Q: What does r2SCAN+rVV10 give for monoclinic P21/c ZrO2 with 3.12% cation-site Zn doping and 1.56% of O sites vacant for charge compensation (zero external stress, random alloy modelled by one Zr31ZnO63 SQS)?
A: The monoclinic β angle is 99.3 deg and the cell volume divided by the number of cation sites is 35.02 Å³.

Q: What does r2SCAN on HSE06 geometries give for the (As_Si–P_Si) defect complex in α-quartz silicon dioxide [P3221] (charge -1, spin 1/2, about C1 symmetry, nucleus: O with 2 Si at 1.61 to 1.64 Å, 3.19 Å from the atom with the most spin) (remark: this charge is never the stable one)?
A: The nuclear quadrupole coupling constant of ¹⁷O is -5.21 MHz and the Voronoi atomic spin population ρ is 0.039 electrons.

Q: What does transition-state theory on r2SCAN+rVV10 give for the reaction Mo(PhEt)2 → Mo(PhEt)* + PhEt* (Mo(PhEt)2 = bis(ethylbenzene)molybdenum) at a full inhibitor layer of trimethoxy(propyl)silane (bound by Si(nPr)(OMe)3 → SiC5H13O2* + CH3O*; 1.7 per nm²) on pristine TiN(100) (1.78 nm² periodic slab, gas held at 10 Pa) (remark: not checked against measurements; from a constrained structure, not a true saddle; the final products' energy is unknown; with estimated vibrations)?
A: The log10(net TOF / s⁻¹) at 150 °C, without competing reactions is -50.9, the log10(net TOF / s⁻¹) at 250 °C, without competing reactions is -41.6 and the log10(net TOF / s⁻¹) at 350 °C, without competing reactions is -35.2.

Q: What does HSE06 (relaxed in HSE06) + transition-state theory with r2SCAN prefactors give for molecular H2 at an interstitial site in a-InGaZnO4 (averaged over sites neighbouring voids) (remark: a learned potential made the glass; not checked against measurements)?
A: The log10 of the per-second rate, lowest barrier, for H2 → metal-site H + hydroxyl at charge 0 and 100 °C is 6.2, the log10 of the per-second rate, lowest barrier, for H2 → metal-site H + hydroxyl at charge 0 and 250 °C is 7.8 and the log10 of the per-second rate, lowest barrier, for H2 → metal-site H + hydroxyl at charge 0 and 400 °C is 8.7.

Q: What does harmonic transition-state theory on rev-vdW-DF2 give for the surface reaction RhCl(PF3)2(ads) + AlI2(ads) → Rh(PF3)2(ads) + AlClI2(ads) on Al/Rh-terminated RhAl(110) (remark: this method missed its lab check on barriers; a pose with a barely broken bond is lower; only an estimate, as no saddle converged)?
A: The lg(k_rev/s⁻¹) at 300 °C, site-normalised, unit coverages is 5.2.

Task: estimate the LAK + Landauer transport result for the Σ33 (714)[11-2] symmetric tilt grain boundary in fcc Al (remark: the same calculation in r2SCAN missed its lab check).
Answer: resistance–area product (RA) 0.399 fΩ m², electron reflection coefficient R (mean) 35.4 % and conductance per area from the Landauer formula 0.8876 ×10¹⁵ S/m²

Q: What does r2SCAN+rVV10 give for the reaction C (second layer) + Ge (top layer) → C (top layer) + Ge (second layer) (direct exchange between the top two layers; the two bonded atoms swap places directly, with no adatom or vacancy to help) on clean Si(001)-(2×1) with a top layer of Ge (2.36 nm² surface cell)?
A: The ZPE correction to the barrier is -0.05 eV and the ΔZPE of reaction is 0.02 eV.

Q: What does rev-vdW-DF2 with spin-orbit coupling give for antiparallel bilayer PtSe2 with AbC AcB stacking (anion sites in capitals, lowest plane first, at a biaxial strain of +2%) (remark: not checked against measurements)?
A: The average electrostatic potential at the top-layer atoms relative to the bottom-layer atoms is 74.8 mV.